Calculated properties

Within scalar-relativistic Hartree-Fock, an isolated neutral H–Pd atom pair (lowest state found, classical two-body scattering using the repulsive portion of V(R), COM collision energy) (remark: not checked against measurements) is found to have a diffusion cross-section Q⁽¹⁾ at E = 100 eV of 1.02 Å², a diffusion cross-section Q⁽¹⁾ at E = 300 eV of 0.510 Å², a diffusion cross-section Q⁽¹⁾ at E = 1000 eV of 0.185 Å² and a diffusion cross-section Q⁽¹⁾ at E = 3000 eV of 0.0588 Å². a free-standing (011) slab of monoclinic (P21/c) Hf0.5Zr0.5O2 with 8 cation layers (alternating Hf and Zr planes, 5 H2O adsorbed per 38 Å² cell on each surface) was studied in one-shot HSE06 on r2SCAN+rVV10 orbitals and geometries (remark: not checked against measurements), where its relative energy ΔE taking the bulk m-phase (P21/c) and isolated H2O at 0 K as zero equals -172.9 meV per cation. Within HSE06 on r2SCAN+rVV10 geometries, wurtzite GaN with 33.3% La on the cation sublattice ((0001)-oriented film at +1% biaxial strain, single Ga32La16N48 special quasirandom structure) (remark: this method missed its lab check) is found to have a theoretical band-gap energy (counting any defect levels) of 2.3 eV. Within RPBE//rev-vdW-DF2, NH3 on NiSi(111) with mixed Ni/Si termination (A = 1.16 nm²) (remark: not checked against measurements; at best metastable in rev-vdW-DF2) is found to have a mean energy of adsorption per adsorbed species at 3.5 nm⁻² (more negative = stronger binding, zero = unbound) of -0.29 eV, a mean energy of adsorption per adsorbed species at 4.3 nm⁻² (more negative = stronger binding, zero = unbound) of -0.13 eV and a mean energy of adsorption per adsorbed species at 5.2 nm⁻² (more negative = stronger binding, zero = unbound) of 0.01 eV. Within r²SCAN, a chlorine interstitial in Al1 Sc1 in Pm-3m, no. 221 (in equilibrium with HCl and H2 at 1 bar each, compound phases excluded) (remark: not checked against measurements) is found to have a log₁₀ solubility of Cl (Cl/host atomic ratio) at 100 °C of -29.8, a log₁₀ solubility of Cl (Cl/host atomic ratio) at 400 °C of -18.8 and a log₁₀ solubility of Cl (Cl/host atomic ratio) at 800 °C of -13.6. wurtzite-structure AlN containing 16.7 at.% calcium and 16.7 at.% hafnium relative to total cations ((0001)-oriented film at +3% biaxial strain, single Al32Ca8Hf8N48 special quasirandom structure) was studied in r²SCAN (remark: not checked against measurements), where its cell length a equals 3.402 Å and its c-axis lattice parameter equals 4.990 Å. the aqueous cleavage of the P-O bond of PO(OH)2-OPO(OH)2 (a cluster model of phosphosilicate glass) by F⁻ (3 further explicit waters, etchant at 1 mol/L, associative path) was studied in LC-ωPBE-D3(BJ)/SMD//B3LYP-D4 (remark: this method missed its lab check), where its Gibbs free energy of association of the separated reactants into the reactant complex at 25 °C equals -47.3 kJ mol⁻¹, its relative Gibbs energy of TS1 (P-F bond forming and H transfer, 25 °C, separated reactants taken as zero) equals 36.4 kJ mol⁻¹, its free energy of the adduct intermediate relative to the isolated reactants at 25 °C equals 6.5 kJ mol⁻¹, its ΔG_TS2 (P-O breaking + 2 H transfers, T = 25 °C, relative to the free reactants) equals 15.2 kJ mol⁻¹ and its ΔG(separated reactants → product complex) at 25 °C equals -76.4 kJ mol⁻¹. Within harmonic transition-state theory on rev-vdW-DF2, SiBrI2(ads) → SiI2(ads) + Br(ads) on Si-terminated C54-phase TiSi2(111) (remark: this method missed its lab check on barriers) is found to have a log10(k_1/s⁻¹), forward step, T = 200 °C of 10.9, a log10(k_1/s⁻¹), forward step, T = 300 °C of 11.1, a log10(k_1/s⁻¹), forward step, T = 400 °C of 11.3 and a log10 k_b (s⁻¹ per site, unit coverages) at 300 °C of 10.4. Within ωB97M-V/SMD//B3LYP-D4, the first transition state in the aqueous oxidation of the Si-Si bond of Si(SiH3)3-SiH3 (a cluster model of silicon) by HO2⁻ (3 further explicit waters, etchant at 1 mol/L, multistep oxidation; at this point: Si-O forms) is found to have a WBI of the Si–Si bond to the leaving group of 0.97, a q_IAO(central Si) of -0.17 e and an intrinsic atomic orbital (IAO) charge of the departing silicon of 0.47 e. SiCl4 adsorbed on methylated a-SiO2 representing SiOCH, with surface densities of 2.8 nm⁻² for Si-CH3 and 1.4 nm⁻² for OH (supercell area of 1.45 nm²) was studied in ωB97M-V//r2SCAN+rVV10 (remark: not checked against measurements; one patch of a glass that a learned potential made; the slab may have a lower form), where its molecular adsorption energy (negative if bound) equals -0.50 eV. Within B2GP-PLYP-D3(BJ)//ωB97X-D3(BJ), gaseous RuH(CO)2 (name: dicarbonylhydridoruthenium) (remark: not checked against measurements) is found to have an IP_vert of 8.31 eV, an IE_ad of 7.41 eV, an EA (vertical) of 1.61 eV, an adiabatic electron affinity of 2.20 eV and a vertical detachment energy (VDE) of the anion of 2.57 eV. The reaction [C2H3O2]* + MoCl5 → Cl* + [C2H3O2]MoCl4* at a full inhibitor layer of acetic acid (bound by AcOH + OH* → C2H3O2* + H2O; 4.5 per nm²), less one molecule per cell, on hydroxylated m-ZrO2(-111) with 4.5 bridging OH/nm² (supercell area of 1.33 nm²) was studied in optB88-vdW//r2SCAN+rVV10 (remark: not checked against measurements; from a constrained structure, not a true saddle; the true top may be higher), where its ΔE‡ relative to the separated reactants equals -1.08 eV. the reaction CH3CH2CH3* → CH3CH2CH2* + H* on Al-terminated θ-CuAl2(001) was studied in optB88-vdW//rev-vdW-DF2 (remark: the same calculation in rev-vdW-DF2 missed its lab check), where its barrier height from the adsorbed reactant to the transition state equals 1.48 eV and its TS energy vs. gas-phase reactant equals 1.13 eV. the Si-H oxidation step for SiGe in aqueous PAA (peracetic acid) modeled with the Si(GeH3)(SiH3)2-H cluster (one-step oxidation, [etchant] = 1 M, 3 extra explicit H2O) was studied in PBE0-D3(BJ)/SMD//B3LYP-D4 (remark: this method missed its lab check; B3LYP-D4 and ωB97M-V disagree, so the saddle may be misplaced), where its effective activation Gibbs energy at 25 °C (maximum rise above the lowest preceding minimum, reactants included) equals 110.9 kJ mol⁻¹ and its log10 of the pseudo-first-order Eyring rate constant per bond in s⁻¹ at 25 °C and 1 mol/L etchant equals -6.6. Within rev-vdW-DF2, the transition state for diffusion of H into the stepped Mo(321) surface (the most weakly bound atom of an adsorbed layer of 14.4 H atoms/nm² (8 per cell), with the others left on the surface, between its most stable site up to 2.15 Å deep and that 2.15 to 4.3 Å deep) is found to have a vertical offset of H above the highest atoms of the clean substrate of -3.28 Å, a distance between H and the closest Mo atom of 1.77 Å, a shortest distance from this hydrogen atom to another hydrogen atom of the layer of 3.72 Å and a Bader net atomic charge Q(H) of -0.47 e. Hf impurity in Al1 Ni1 in Pm-3m, no. 221 (chemical potentials bounded by the elemental phases or spontaneous vacancy formation, competing compounds not considered) was studied in PBEsol on r2SCAN geometries (remark: the same calculation in r2SCAN missed its lab check; this route is in doubt), where its equilibrium activation energy for diffusion by the Ni vacancy mechanism, relative to its most stable site (Ni-rich limit) equals 6.74 eV, its Q (V_Al mechanism, equilibrium, Ni-rich, from the most stable site) equals 2.59 eV, its Q (V_Ni mechanism, equilibrium, Al-rich, from the most stable site) equals 3.38 eV and its equilibrium activation energy for diffusion by the Al vacancy mechanism, relative to its most stable site (Al-rich limit) equals 3.71 eV.